Calculations on p-type transport in NaInS₂ (#166) with r2SCAN+SOC yield a peak relaxation-time-normalized power factor at room temperature of 43 ×10¹⁰ W/(m K² s), a peak relaxation-time-normalized power factor at 600 K of 83 ×10¹⁰ W/(m K² s) and a peak relaxation-time-normalized power factor at 900 K of 110 ×10¹⁰ W/(m K² s).
Calculations on p-type transport in Bi₂OSe₂ (#36) with HSE06+SOC yield a maximum power factor per unit relaxation time (PF/τ) for Seebeck magnitudes ≥ 100 μV/K at room temperature of 5.7 ×10¹⁰ W/(m K² s) and a maximum power factor per unit relaxation time (PF/τ) for Seebeck magnitudes ≥ 100 μV/K at 600 K of 19 ×10¹⁰ W/(m K² s).
With HSE06+SOC, we obtain for n-type conduction in SrWON₂ (#1) a peak relaxation-time-normalized power factor at room temperature of 9.9 ×10¹⁰ W/(m K² s), a peak relaxation-time-normalized power factor at 600 K of 24 ×10¹⁰ W/(m K² s) and a peak relaxation-time-normalized power factor at 900 K of 34 ×10¹⁰ W/(m K² s).
Calculations on p-type transport in BiTeSe (#12) with HSE06+SOC yield a maximum power factor per unit relaxation time (PF/τ) for Seebeck magnitudes ≥ 100 μV/K at room temperature of 15 ×10¹⁰ W/(m K² s).
Calculations on p-type transport in Mg₂OsH₆ (#225) with r2SCAN+SOC (remark: The holes are so heavy that they may hop rather than move in bands, which the calculation assumes) yield a peak relaxation-time-normalized power factor at room temperature of 22 ×10¹⁰ W/(m K² s), a peak relaxation-time-normalized power factor at 600 K of 34 ×10¹⁰ W/(m K² s) and a peak relaxation-time-normalized power factor at 900 K of 38 ×10¹⁰ W/(m K² s).
With HSE06+SOC, we obtain for n-type conduction in calcite (calcium carbonate) a peak relaxation-time-normalized power factor at room temperature of 14 ×10¹⁰ W/(m K² s), a peak relaxation-time-normalized power factor at 600 K of 38 ×10¹⁰ W/(m K² s) and a peak relaxation-time-normalized power factor at 900 K of 50 ×10¹⁰ W/(m K² s).
With HSE06+SOC, we obtain for n-type conduction in Ag₂PbGeS₄ (#40) a peak relaxation-time-normalized power factor at room temperature of 10 ×10¹⁰ W/(m K² s), a peak relaxation-time-normalized power factor at 600 K of 22 ×10¹⁰ W/(m K² s) and a peak relaxation-time-normalized power factor at 900 K of 32 ×10¹⁰ W/(m K² s).
Calculations on n-type conduction in Sr₆YRh(BO₃)₆ (#148) with r2SCAN+SOC (remark: The electrons are so heavy that they may hop rather than move in bands, which the calculation assumes) yield a peak relaxation-time-normalized power factor at room temperature of 6.5 ×10¹⁰ W/(m K² s), a peak relaxation-time-normalized power factor at 600 K of 5.0 ×10¹⁰ W/(m K² s) and a peak relaxation-time-normalized power factor at 900 K of 3.7 ×10¹⁰ W/(m K² s).
Calculations on n-type conduction in CsAu₂F₇ (#15) with r2SCAN+SOC yield a peak relaxation-time-normalized power factor at room temperature of 13 ×10¹⁰ W/(m K² s), a peak relaxation-time-normalized power factor at 600 K of 12 ×10¹⁰ W/(m K² s) and a peak relaxation-time-normalized power factor at 900 K of 10 ×10¹⁰ W/(m K² s).
Calculations on n-type conduction in Na₂SnGe₂O₆(OH)₂ (#2) with r2SCAN+SOC yield a peak relaxation-time-normalized power factor at room temperature of 2.7 ×10¹⁰ W/(m K² s), a peak relaxation-time-normalized power factor at 600 K of 7.2 ×10¹⁰ W/(m K² s) and a peak relaxation-time-normalized power factor at 900 K of 12 ×10¹⁰ W/(m K² s).
With HSE06+SOC, we obtain for p-type transport in Ba₂OTe (#129) a peak relaxation-time-normalized power factor at room temperature of 11 ×10¹⁰ W/(m K² s), a peak relaxation-time-normalized power factor at 600 K of 28 ×10¹⁰ W/(m K² s) and a peak relaxation-time-normalized power factor at 900 K of 43 ×10¹⁰ W/(m K² s).
With HSE06+SOC, we obtain for n-type conduction in cinnabar (mercury(II) sulfide) (#154) a maximum power factor per unit relaxation time (PF/τ) for Seebeck magnitudes ≥ 100 μV/K at room temperature of 3.3 ×10¹⁰ W/(m K² s), a maximum power factor per unit relaxation time (PF/τ) for Seebeck magnitudes ≥ 100 μV/K at 600 K of 9.5 ×10¹⁰ W/(m K² s) and a maximum power factor per unit relaxation time (PF/τ) for Seebeck magnitudes ≥ 100 μV/K at 900 K of 39 ×10¹⁰ W/(m K² s).
With HSE06+SOC, we obtain for holes in Ba2YGeS5 (Cmc21) a peak relaxation-time-normalized power factor at room temperature of 0.83 ×10¹⁰ W/(m K² s).
With r2SCAN+SOC, we obtain for n-type conduction in Ba₃Se₂S (#164) a peak relaxation-time-normalized power factor at room temperature of 10 ×10¹⁰ W/(m K² s), a peak relaxation-time-normalized power factor at 600 K of 29 ×10¹⁰ W/(m K² s) and a peak relaxation-time-normalized power factor at 900 K of 52 ×10¹⁰ W/(m K² s).
Calculations on n-type conduction in double perovskite strontium magnesium molybdenum oxide (#87) with HSE06+SOC yield a peak relaxation-time-normalized power factor at room temperature of 19 ×10¹⁰ W/(m K² s), a peak relaxation-time-normalized power factor at 600 K of 47 ×10¹⁰ W/(m K² s) and a peak relaxation-time-normalized power factor at 900 K of 62 ×10¹⁰ W/(m K² s).
Calculations on holes in Ag2InGaO4 (P-3m1) with r2SCAN+SOC (remark: The undoped crystal's own electrons and holes change the coefficient by 10 μV/K or more up to 10¹⁸ per cm³ at 600 K and up to 10¹⁹ at 900 K, and the second set's often at heavier doping and lower temperature too. Those values, of which some even have their sign reversed, hang on the gap, and on giving electrons and holes the same relaxation time. r2SCAN usually makes a gap too narrow. HSE06 gives these bands a gap of 1.74 eV) yield a peak relaxation-time-normalized power factor at room temperature of 47 ×10¹⁰ W/(m K² s), a peak relaxation-time-normalized power factor at 600 K of 79 ×10¹⁰ W/(m K² s) and a peak relaxation-time-normalized power factor at 900 K of 99 ×10¹⁰ W/(m K² s).